DFT results

## adsorbed cyclo[C(CH(CH₃)₂)CH₂CH₂CH(CH₃)CHCH] on the Ru(101̄1) surface
optB88-vdW//rev-vdW-DF2 results
remark: the same calculation in rev-vdW-DF2 missed its lab check
E_f (vs. CH₄(g), H₂(g)): 5.74 eV

## single F-for-O substitution in a low-density model of amorphous InGaZnO₄ at 5.53 g/cm³, O position, pre-defect bond distances (Å): 1.83 (Ga), 1.98 (Zn), 2.16 (In), 2.49 (Zn), E_C − E_F = 0, ref. ½F₂ and ½O₂
HSE results
remark: a learned potential made the glass; not checked against measurements; one site in one model
formation energy of the defect in the +1 charge state: -0.53 eV

## nitrogen substituting for oxygen in amorphous indium zinc oxide with In:Zn = 1:3, oxygen position formerly bound to four zinc atoms at 1.92, 1.96, 1.99 and 2.02 Å, Fermi level at the bottom of the conduction band, relative to half a molecule each of N₂ and O₂
HISS results
remark: a learned potential made the glass; not checked against measurements, and a related check on crystals missed; a single hole may be bound too weakly; one site in one model
formation energy of the defect in the 0 charge state: 4.86 eV

## interstitial H near the interface of amorphous Al2O3 on amorphous InGa3Zn2O8, 3.0 Å into the amorphous InGa3Zn2O8 from interface 2, bonded to 1 O at charge +1, bonded to 1 Ga + 1 In at charge -1, Fermi level at the VBM of amorphous InGa3Zn2O8, against H2 molecules
r²SCAN results
remark: one site in one model; not checked against measurements
formation energy, charge state 0: 3.24 eV

## peroxide center from intrinsic hole trapping (q = +2) in amorphous indium-gallium-zinc oxide with a metal atom ratio of 2:3:1, on atoms within a few Å of an O site at the VBM, initial O–Ga bond lengths 1.80, 1.90 and 2.01 Å, E_F at the CBM, relative to the pristine film
HSE06 (relaxed in HSE06) results
remark: a learned potential made the glass; not checked against measurements, and a related check on crystals missed; one site in one model
formation energy of the defect in the +2 charge state: 4.08 eV

## an O vacancy holding two H in amorphous Ga2O3, mean over sites, Fermi level at the conduction band minimum, against ½O2 and ½H2
HISS results
remark: a learned potential made the glass; not checked against measurements
formation energy of the defect in the +2 charge state: 5.98 eV
formation energy of the defect in the 0 charge state: 4.72 eV

## SiCl₂SiCl₃ adsorbed on C54-TiSi₂(111) with Si termination
rev-vdW-DF2 results
remark: this method missed its lab check
formation energy (gas-phase references: HCl, SiH₄, H₂): -5.17 eV

## interstitial fluorine in amorphous indium gallium zinc oxide (In:Ga:Zn = 1:2:1), at a site where it rests at charge -1 as a fluoride ion, with F bonded to Ga at 2.11 Å, Zn at 2.12 Å, Ga at 2.34 Å, In at 2.49 Å, Fermi level at the conduction band minimum, against ½F2
r²SCAN results
remark: a learned potential made the glass; not checked against measurements; one site in one model
formation energy of the defect in the -1 charge state: -3.05 eV

## CC(CF₃)O/Rh(111) adsorption system
RPBE//rev-vdW-DF2 results
remark: the same calculation in rev-vdW-DF2 missed its lab check
E_f (vs. CH₄(g), H₂O(g), HF(g), H₂(g)): 6.85 eV

## CH₃C(CH₃)CH₃ adsorbate on the Hf/N-terminated HfN(100) facet
r2SCAN+rVV10//rev-vdW-DF2 results
remark: the same calculation in rev-vdW-DF2 missed its lab check; the program warned about an electronic state
E_f (vs. CH₄(g), H₂(g)): 1.71 eV

## CH₃C(C)NC adsorbate on the Al/Co-terminated CoAl(110) facet
rev-vdW-DF2 results
remark: this method missed its lab check; the program warned about an electronic state
formation energy (gas-phase references: CH₄, NH₃, H₂): 4.57 eV

## Al(CH₃CH(CH₂)CH₃)Br(ads) on Al₃Sc(111) (Al/Sc-terminated)
optB88-vdW//rev-vdW-DF2 results
remark: the same calculation in rev-vdW-DF2 missed its lab check
formation energy taking Al(s), HBr(g), CH₄(g) and H₂(g) as the reference states: -0.26 eV

## MoCl₂/Mo(111) adsorption system
rev-vdW-DF2 results
remark: this method missed its lab check; some starts fell apart, so it may be short-lived
formation energy, ΔE_form, using solid Mo, HCl gas and H₂ gas as references: -4.17 eV

## nitrogen vacancy (V_N) in the vicinity of the Al₂O₃/Al₀.₂₅Ga₀.₇₅N(0001) interface, 1.5 Å into the Al0.25Ga0.75N from interface 1, the Ga face, (0001), of Al0.25Ga0.75N against Al2O3, at a site bonded to 1 Al + 3 Ga, Fermi level at the VBM of Al0.25Ga0.75N, against N2 molecules
r²SCAN results
remark: one site in one model; the defect moves or rebonds away from this site; not converged with the cell's size; not checked against measurements
formation energy, charge state +3: -0.99 eV
formation energy, charge state +2: 0.02 eV

## O at an interstitial site in amorphous In-Zn oxide (In:Zn = 1:2 at. ratio), at a site where it rests at charge 0 as a peroxide ion, with O bonded to Zn at 1.97 Å, Zn at 2.08 Å, and O bonded to In at 2.13 Å, In at 2.23 Å, Zn at 2.42 Å, Fermi level at the conduction band minimum, against ½O2
DD-PBE0 results
remark: a learned potential made the glass; not checked against measurements, and a related check on crystals missed; one site in one model
formation energy of the defect in the 0 charge state: 1.14 eV
formation energy of the defect in the -2 charge state: -0.25 eV

## SiF adsorbate on the Co/Si-terminated CoSi(100) facet
optB88-vdW//rev-vdW-DF2 results
remark: the same calculation in rev-vdW-DF2 missed its lab check
formation energy (gas-phase references: HF, SiH₄, H₂): -1.43 eV